Simulation summary

Calculations on the recoil ejection of O from the surface of rearranged form of fluorinated β-Ga2O3(010), with terminal F and bridging F (one trajectory, O atom with 3 O-Ga bonds to the surface, 1.75 Å down from the highest atom, given 10.05 eV at 25° from the outward surface normal, random unshadowed azimuth, cell area 1.37 nm², T = 0 K) with r2SCAN molecular dynamics yield a kinetic energy of O along the surface normal at t = 5.84 fs of 7.15 eV, a kinetic energy of O along the surface normal at t = 11.61 fs of 4.80 eV, a kinetic energy of O along the surface normal at t = 19.47 fs of 2.32 eV, a kinetic energy of O along the surface normal at t = 30.79 fs of 1.45 eV, a kinetic energy of O along the surface normal at t = 42.23 fs of 1.02 eV and a kinetic energy of O along the surface normal at t = 58.51 fs of 0.75 eV.
Calculations on the recoil ejection of O from the surface of pristine (-111) facet of m-HfO2 (O atom 1.94 Å below the topmost atom, with 4 O-Hf bonds to the surface, 13.7 eV recoil along the outward surface normal, 1.31 nm² cell, 0 K, single trajectory) with r2SCAN molecular dynamics yield a kinetic energy of O along the surface normal at t = 4.26 fs of 12.37 eV, a kinetic energy of O along the surface normal at t = 8.87 fs of 10.03 eV, a kinetic energy of O along the surface normal at t = 13.15 fs of 7.82 eV, a kinetic energy of O along the surface normal at t = 19.19 fs of 5.38 eV, a kinetic energy of O along the surface normal at t = 26.17 fs of 4.22 eV and a kinetic energy of O along the surface normal at t = 32.69 fs of 3.27 eV.
Calculations on the recoil ejection of O from the surface of fluorinated anatase TiO2(101), with 5.2 terminal F and 5.2 bridging F per nm² (kick along the outward normal to the O atom, which has 3 O-Ti bonds to the surface and lies 1.99 Å below the highest atom, 1.16 nm² cell at 0 K, one trajectory after a recoil of 11.64 eV) with r2SCAN molecular dynamics yield a kinetic energy of O along the surface normal at t = 4.6 fs of 10.75 eV, a kinetic energy of O along the surface normal at t = 9.59 fs of 8.01 eV, a kinetic energy of O along the surface normal at t = 14.62 fs of 4.70 eV, a kinetic energy of O along the surface normal at t = 22.68 fs of 2.88 eV, a kinetic energy of O along the surface normal at t = 32.88 fs of 1.70 eV and a kinetic energy of O along the surface normal at t = 43.87 fs of 1.01 eV.
Calculations on the recoil ejection of O from the surface of pristine MgO(100) (PKA: outermost O, 5 O-Mg bonds to the surface, recoil energy 13.41 eV at polar angle 50° from the outward normal, random unblocked azimuth, 1.41 nm² cell, 0 K, single MD trajectory) with r2SCAN molecular dynamics yield a kinetic energy of O along the surface normal at t = 6.56 fs of 5.11 eV, a kinetic energy of O along the surface normal at t = 13.24 fs of 5.09 eV, a kinetic energy of O along the surface normal at t = 19.88 fs of 4.53 eV, a kinetic energy of O along the surface normal at t = 26.22 fs of 3.68 eV, a kinetic energy of O along the surface normal at t = 34.51 fs of 2.72 eV and a kinetic energy of O along the surface normal at t = 43.84 fs of 2.03 eV.
With r2SCAN molecular dynamics, we obtain for the recoil ejection of O from the surface of rearranged form of fluorinated wurtzite ZnO(10-10), with F (O atom 1.73 Å below the topmost atom, with 3 O-Zn bonds to the surface, 7.284 eV recoil along the outward surface normal, 1.34 nm² cell, 0 K, single trajectory) a kinetic energy of O along the surface normal at t = 91 fs of 0.34 eV.
Calculations on the recoil ejection of O from the surface of Ru(0001), with a quarter layer of O in hcp hollows (2×2) (1.01 nm² slab at 0 K, outermost O with 3 bonds to substrate Ru, launched at 6.322 eV along the outward normal, single run) with r2SCAN molecular dynamics yield a kinetic energy of O along the surface normal at t = 6.41 fs of 4.88 eV, a kinetic energy of O along the surface normal at t = 14.41 fs of 2.47 eV, a kinetic energy of O along the surface normal at t = 26.23 fs of 1.14 eV, a kinetic energy of O along the surface normal at t = 39.73 fs of 0.70 eV and a kinetic energy of O along the surface normal at t = 60.73 fs of 0.48 eV.